r2SCAN gives KPt₂O₄ [No. 88] (remark: the magnetic order is undecided) a net magnetization of 0.06 μ_B/atom.